formula  case  functional  remark  reaction energy from the separated reactants to the adsorbed products [eV]
amorphous HfO₂ with 6.7 OH/nm²  reaction C6H15Si* + H2O → C6H16OSi + H* at a full inhibitor layer of butyl(dimethylamino)dimethylsilane (bound by SiMe2(nBu)(NMe2) + H* → SiC6H15* + C2H7N; 2.5 per nm²), 1.19 nm² periodic slab model  rev-vdW-DF2//r2SCAN+rVV10  r2SCAN+rVV10 missed its lab check on layers' densities and losses; one patch of a glass that a learned potential made  -0.14
bare TiN(100)  reaction Mo(CO)6 → Mo(CO)5* + CO* at a full inhibitor layer of pyrrole (bound by pyrrole → C4H4N* + ½ H2; 3.9 per nm²), 1.78 nm² cell  r2SCAN+rVV10  not checked against measurements; the inhibitors move aside, over an unknown barrier  0.23
amorphous SiO₂ with 4.1 OH/nm²  reaction O-H* + AlHMe2 → O-AlHMe* + CH4 (AlHMe2 = hydridodimethylaluminium), 1.45 nm² periodic slab model  optB88-vdW//r2SCAN+rVV10  not checked against measurements; one patch of a glass that a learned potential made; the gaseous product is hardly bound there; the slab has a lower form  -2.09